First-principles data

| crystal | space group | theory | result |
|---|---|---|---|
| IrZnGe | Pnma | r2SCAN | formation energy from the elements -0.21 eV atom⁻¹ |
| monoclinic IrBi₄TeI | C2/m | HSE06 | calculated VBM–CBM gap 0.17 eV |
| hexagonal GdTaN₂ | P6₃/mmc | r2SCAN | highest magnetic moment on any atom 6.87 μB; μ_0M 1.65 T; spin polarization ratio at the Fermi energy (absolute value) 82 %; E(lowest non-FM order) − E(FM) 3 meV per magnetic atom |
| orthorhombic Y₃Pt₂Ge₅ | Cmcm | r2SCAN | formation energy from the elements -0.91 eV atom⁻¹ |
| calcite-type chromium borate | - | HSE06 | calculated smallest direct gap 4.64 eV; ρ_calc 4.27 g/cm³ |
| monoclinic nickel pyrovanadate | C2/m | r2SCAN+U | highest magnetic moment on any atom 1.70 μB; μ_0M 0.00 T; E(lowest non-FM order) − E(FM) -1 meV per magnetic atom |
| ThMn2GeC | Cmcm | r2SCAN | ρ_calc 8.67 g/cm³; energy relative to competing phases -57 meV atom⁻¹; cohesive energy 5.28 eV atom⁻¹; electronic density of states at the Fermi level N(E_F) 0.09 per eV per atom |
| monoclinic AgCuZr₂S₄ | C2/m | r2SCAN | magnetic moment per atom 0.00 μB/atom |
| cubic titanium carbide | - | derived from ABINIT (r2SCAN) and from the RPA on formation and cohesion (on PBE's orbitals) | formation-energy correction from the random phase approximation 0.03 eV atom⁻¹ |
| hexagonal SrNi₂Ga₃ | P6/mmm | r2SCAN | formation energy from the elements -0.39 eV atom⁻¹ |
| tetragonal Ag₂FeGeSe₄ | I4̄2m | r2SCAN | highest magnetic moment on any atom 3.32 μB; μ_0M 0.00 T; E(lowest non-FM order) − E(FM) -12 meV per magnetic atom |
| Ca3CrSbO3 | P63/m | r2SCAN+rVV10 | highest magnetic moment on any atom 2.08 μB; μ_0M 0.00 T; E(lowest non-FM order) − E(FM) -169 meV per magnetic atom |
| Rb2FeAuF6 | I4/m | r2SCAN+U | highest magnetic moment on any atom 4.03 μB; μ_0M 0.00 T; E(lowest non-FM order) − E(FM) -9 meV per magnetic atom |
| rhombohedral NiMnFe₂O₆ | R3 | PBE | calculated VBM–CBM gap 0.07 eV |
| monoclinic Cu₂MoO₅ | Cm | r2SCAN | magnetic moment per atom 0.00 μB/atom |
| monoclinic ZnCo₂S₄ | C2/m | r2SCAN | volume per atom 15.7 Å³ per atom |